Computed values

1. monoclinic zirconia (P2<sub>1</sub>/c), point defect Be<sub>Zr</sub>: DFT-r2SCAN (remark: this charge state isn't settled) on-site magnetic moment of Be in the +1 charge state, integrated over the PAW sphere -0.01 Bohr magnetons